r2SCAN predicts that B on Si's site next to B on Si's site in HfSiO4 (I41/amd) (remark: the host may rearrange around B_Si–B_Si(+1); a lower state of B_Si–B_Si(+1) may be missing; the host may rearrange around B_Si–B_Si(0)) has a metastable (+1/0) donor level above the valence band of 0.88 eV.

HSE06 gives Ge on Zr's site next to interstitial O in monoclinic ZrO2 (P21/c) a metastable (-3/-4) transition level above the valence band of 3.55 eV and a metastable (-3/-4) transition level below the conduction band of 1.66 eV.